Computed values

DFT (r2SCAN) gives ordered Mg0.5Cd0.5S(01-11) surface (R32) a surface energy of 0.38 J m-2.
DFT (r2SCAN) gives Ir3NiSi2(100) surface (P-4m2) (no spin) a surface energy of 2.18 J m-2.
r²SCAN+rVV10 predicts that 2H-chromium disulfide(0001) surface has a surface energy of 0.19 J m-2.
DFT (r2SCAN) gives N3Nb2Ti2(010) surface (Pmma) a surface energy of 1.76 J m-2.
DFT (r2SCAN) predicts that the (331) surface of Pb2Gd2O7 (Fd-3m) (remark: may be polar) has a surface energy of 1.16 J m-2.
DFT (r2SCAN) predicts that ClPSSeZn4(010) surface (Pc) has a surface energy of 0.28 J m-2.
DFT (r2SCAN) predicts that NiRuSc2(331) surface (Fm-3m) has a surface energy of 1.96 J m-2.
r²SCAN+rVV10 predicts that Ba2Bi2FIn(101) surface (P2_12_12_1) has a surface energy of 0.61 J m-2.